formula & case & theory & remark & result \\
\hline
Si(100)-(2×1), with one H on each dimer atom & band of the C-H stretch of CH2 bonded to C and N (the lower in wavenumber of 2 such; 2 modes per cell) at the reacting site after the step Si-H* + Hf(NEtMe)4 → Si-Hf(NEtMe)3* + HNEtMe, 1.2 nm² cell & PBEsol & the product may have lower forms & harmonic vibrational frequency (intensity-weighted average) 2872 1/cm \\
hydroxylated (0001) surface of α-Al$_2$O$_3$ at a bridging OH coverage of 15.3 nm⁻² & band of the rock of CH3 bonded to O (6 modes per cell) at the reacting site after the step O-H* + Hf(OMe)4 → O-Hf(OMe)3* + MeOH, simulation cell of 1.4 nm² & rev-vdW-DF2 & such values missed their lab check in r2SCAN+rVV10; the product may have lower forms & harmonic vibrational frequency (intensity-weighted average) 1141 1/cm \\
m-hafnium(IV) oxide & $\mathrm{H_{i}}$–$\mathrm{V_{Hf}}$, charge -3, C1 symmetry, local vibrational mode: the 2nd highest of 2, a bend or wag of H across its bond to O & RPBE at r2SCAN's lattice & - & mode frequency (harmonic) 1038 1/cm \\
β-Si3N4(0001) with 6.0 NH2 and 6.0 NH per nm² & band of the bend of NH bonded to two Si (mixed with the wag of NH2 bonded to Si; the lower in wavenumber of 2 such; one mode per cell) at the reacting site after the step N-H* + MoCl5 → N-MoCl4* + HCl, 1.5 nm² cell & PBEsol & such values missed their lab check in r2SCAN+rVV10; the product may have lower forms; less sure, as it couples to atoms that were held & harmonic normal-mode frequency 701 1/cm \\